Calculated properties

Rh4CoAl5 (space group P4/mmm), (110) surface, 8.3 Å film by HSE06 hybrid DFT => total magnetic moment per atom 0.11 μB/atom
Mg$_{2}$Cr$_{2}$O$_{7}$ (space group C2/m) by HSE06 hybrid DFT => total magnetic moment per atom 0.18 μB/atom
La$_{2}$FeAlO$_{6}$ (space group I4/m) by r2SCAN+rVV10 (remark: not the ground state) => total magnetic moment per atom 0.50 μB/atom
Sc5MnCu4 (space group P4/mmm), (101) surface, 12.5 Å film by HISS => total magnetic moment per atom 0.28 μB/atom
MoMnFeAl (space group F-43m), (110) surface, 6.1 Å film by DFT (PBEsol) => total magnetic moment per atom 0.52 μB/atom
VNiSi (space group Pnma), (100) surface, 8.9 Å film by r2SCAN meta-GGA (remark: doubtful: the cells may be in different spin or electronic states, so their differences needn't come from the stated change) => total magnetic moment per atom 0.35 μB/atom
Co$_{2}$Ni$_{5}$Ir (space group I4/mmm) by r2SCAN meta-GGA => total magnetic moment per atom 1.06 μB/atom
Mn$_{2}$IrAl(110) surface (space group F$\bar{4}$3m), t$_{film}$ = 8.3 Å by SCAN+rVV10 => total magnetic moment per atom 2.07 μB/atom
Fe$_{8}$Co(110) surface (space group I4/mmm), t$_{film}$ = 11.9 Å by r2SCAN meta-GGA => total magnetic moment per atom 2.64 μB/atom
Ag$_{2}$Cr$_{2}$SiS$_{6}$(010) surface (space group C2/m), t$_{film}$ = 10.2 Å by r2SCAN+rVV10 (remark: not the ground state) => total magnetic moment per atom 0.55 μB/atom
NaCrF$_{6}$(001) surface (space group Fm$\bar{3}$m), t$_{film}$ = 12.2 Å by DFT (PBEsol) => total magnetic moment per atom 0.12 μB/atom
CdMn$_{2}$Br$_{6}$ (space group P$\bar{3}$1m) by HISS => total magnetic moment per atom 1.11 μB/atom
NaFeGe2O6 (space group C2/c) by HSE06 hybrid DFT (remark: not the ground state) => total magnetic moment per atom 0.50 μB/atom
UBiTe(100) surface (space group P4/nmm), t$_{film}$ = 4.3 Å by DFT (PBEsol) => total magnetic moment per atom 0.98 μB/atom
ZrCoC (space group P$\bar{6}$2m) by r2SCAN meta-GGA => total magnetic moment per atom 0.39 μB/atom
CuSnZnMnSe$_{4}$ (space group C2) by OFR2 => total magnetic moment per atom 0.52 μB/atom